Computed values

aluminium trifluoride, struck F lattice atom, α-AlF3 structure, PKA bonded to 2 Al, 176-atom cell, T = 0 K, PKA direction [0.76 0.24 -1 0.91], 28° off the closest bond direction, path passing 0.7 Å from the F atom 5.0 Å downstream by r2SCAN molecular dynamics => greatest kinetic energy of any other atom (after a recoil of 11.9 eV) 3.2 eV, greatest kinetic energy of any other atom (after a recoil of 14.3 eV) 3.9 eV, greatest kinetic energy of any other atom (after a recoil of 17.2 eV) 4.5 eV, greatest kinetic energy of any other atom (after a recoil of 20.6 eV) 5.4 eV, greatest kinetic energy of any other atom (after a recoil of 24.8 eV) 6.4 eV, greatest kinetic energy of any other atom (after a recoil of 29.7 eV) 7.4 eV
silicon(IV) oxide, struck O lattice atom, 180-atom α-quartz-type supercell at 0 K, primary knock-on atom with 2 bonded Si neighbors, impulse approx. 3° from a PKA→Si bond vector and 3° from the direction toward a bonded neighbor, polar angle 71° from c, Si atom at forward distance 1.6 Å and perpendicular distance 0.1 Å by r2SCAN molecular dynamics (remark: the pseudopotentials are a few % off in the closest collision) => greatest kinetic energy of any other atom (after a recoil of 46.9 eV) 34.2 eV, greatest kinetic energy of any other atom (after a recoil of 51.4 eV) 37.9 eV
moly disulfide, struck Mo lattice atom, 2H polytype, coordinated by 6 S, 150-atom supercell, T = 0 K, r2SCAN+rVV10 lattice parameters, recoil direction about 3° from [-1010] and 38° from the direction to a bonded neighbor, impact parameter 1.5 Å with the S atom 1.9 Å ahead by r2SCAN molecular dynamics => greatest kinetic energy of any other atom (after a recoil of 6.91 eV) 1.2 eV, greatest kinetic energy of any other atom (after a recoil of 11.9 eV) 2.6 eV, greatest kinetic energy of any other atom (after a recoil of 17.2 eV) 4.1 eV, greatest kinetic energy of any other atom (after a recoil of 20.6 eV) 4.5 eV, greatest kinetic energy of any other atom (after a recoil of 24.8 eV) 4.9 eV, greatest kinetic energy of any other atom (after a recoil of 29.7 eV) 5.9 eV